Simulation summary

ZrAuIn (space group F$\bar{4}$3m, no. 216), temperature: 300
functional: Boltzmann equation in r2SCAN
mean lattice thermal conductivity at 300 K by the Boltzmann equation in r2SCAN: 12.75 W/(m K)
lattice thermal conductivity in its worst direction at 300 K by the Boltzmann equation in r2SCAN: 12.75 W/(m K)
ratio of the best direction's lattice thermal conductivity to the worst's at 300 K by the Boltzmann equation in r2SCAN: 1.00
mean width of the phonons, as a share of their frequency, at 300 K by the Boltzmann equation in r2SCAN: 0.53 %
share of the lattice thermal conductivity that is tunnelling between modes at 300 K by the Boltzmann equation in r2SCAN: 0.49 %